First-principles data

At the r2SCAN+rVV10 level, the reaction P-O + HF → P-F + H-O of one molecule with one P-O bond in BPSG with an atomic ratio B:P:Si = 3:2:14 (modeled as Si28B6P4O75) (lowest found in a search over such bonds) (remark: this method missed its lab check on reaction energies; the glass is a bond-switching model) shows an energy change on reaction, starting from the free gas and the gas-free glass (negative when favoured) of -0.76 eV.
According to ωB97M-V//ωB97X-D3(BJ), gaseous SiCl(OH)2 (name: chlorodihydroxosilicon) has an energy change on structural relaxation of the cation after vertical ionization of -1.49 eV and a ΔE for anion relaxation from the neutral equilibrium structure of -0.99 eV.
At the HSE06-D3(BJ)//r2SCAN+rVV10 level, the reaction SiMe3(NMe2) → SiMe3* + NMe2* (with further changes of bonds; SiMe3(NMe2) = (dimethylamino)trimethylsilane) on Cu2O(100) with a bridging OH density of 5.6 nm⁻², as a model of the native oxide on Cu (1.43 nm² cell) (remark: not checked against measurements; other bonds change too) shows a ΔE_rxn (separated reactants → adsorbed products) of -1.38 eV.
At the ωB97M-V//ωB97X-D3(BJ) level, the gas-phase ion-pair formation e⁻ + RuI2(CO)2 → RuI(CO)2⁺ + I⁻ + e⁻ (remark: not checked against measurements) shows a 0 K thermochemical threshold energy of 7.32 eV.